According to r2SCAN, CaSeO4 (space group I41/a) (for T = 600 K) has a κL,a of 2.5 W/m·K, a phonon thermal conductivity along b of 2.5 W/m·K and a phonon thermal conductivity parallel to c of 1.9 W/m·K.
At the r²SCAN+rVV10 level, Mn2HfTe4 (space group C2/m) (for T = 600 K) shows a lattice thermal conductivity κL of 0.78 W/m·K, a lattice thermal conductivity κl in the absence of isotopic disorder of 0.78 W/m·K, a lattice thermal conductivity κL for 100 nm grains of 0.69 W/m·K, a lattice heat diffusivity of 0.51 mm²/s, a heat capacity at constant volume (Cv) of 1.53 MJ/(m³ K) and a heat-capacity-weighted anharmonic linewidth-to-frequency ratio in percent of 6.6.
At the r2SCAN level, Hf2Pt2InBi (space group I-42d) (for T = 600 K) shows a κL,a of 4.3 W/m·K, a phonon thermal conductivity along b of 4.3 W/m·K and a phonon thermal conductivity parallel to c of 4.0 W/m·K.
At the r2SCAN level, Ti2ZnN MAX phase (for T = 600 K) (remark: metallic, and in good metals electrons carry most of the heat; by r2SCAN, their part is 21 W/(m K) at 300 K; the lattice part leaves out scattering by electrons, so may be too high) shows a lattice thermal conductivity κL of 4.4 W/m·K, a lattice thermal conductivity κl in the absence of isotopic disorder of 4.4 W/m·K, a lattice thermal conductivity κL for 100 nm grains of 3.3 W/m·K, a lattice heat diffusivity of 1.5 mm²/s, a heat capacity at constant volume (Cv) of 3.01 MJ/(m³ K) and a heat-capacity-weighted anharmonic linewidth-to-frequency ratio in percent of 4.6.